1. NbWCrN3 (space group P3m1): MACE-MPA-0 (machine-learned potential) (remark: not the ground state) mean atomic volume 9.9 Å3/atom